Ba2CuPdSn6 intermetallic [Amm2, no. 38] by DFT-r2SCAN => DOS within ~0.4 eV of E_F 0.330 states/eV per atom, maximum phonon frequency at Γ (simulation cell) 168.2 cm^-1, ΔE_mix vs. I4mm BaPdSn3 and I4mm BaCuSn3 -2.240 meV/atom
Ga1 In4 P2 Sb3 [R3m, no. 160], +2% biaxial strain in the (0001) plane, other dimensions held by DFT-HSE06 => ΔE vs. the undeformed cell 9.064 meV/atom, direction-averaged in-plane stress σ_ip (positive for tension) 2.328 GPa
HfTa3Nb4 intermetallic [P4/mmm, no. 123] by DFT-HSE06 => formation energy 0.06 eV/atom
calcium aluminum silicide (Ca2AlSi3) [Imm2, no. 44] by optB88-vdW => DOS within ~0.2 eV of E_F 0.308 states/eV per atom
Hf2ZrSeTe5 [P3m1] by HSE06+D3(BJ) => formation energy -1.10 eV/atom
As2 S1 Se2 [R-3m, no. 166] by r2SCAN+D3(BJ) => mean atomic volume 22.0 Å^3/atom
Cd2Hg2Se3Te [Pm] by Stillinger-Weber (force field) => G_H 22.31 GPa, isotropic Young's modulus in the Voigt–Reuss–Hill (VRH) scheme 58.21 GPa, polycrystalline Poisson's ratio ν (Hill average) 0.305, speed of sound (longitudinal, polycrystalline) 3.361 km/s, speed of sound (shear waves, polycrystal) 1.782 km/s, elastic Debye temperature θ_D 192.4 K
As2 Ga3 N1 [P3m1, no. 156], at 3 GPa by DFT-r2SCAN => mean atomic volume 18.2 Å^3/atom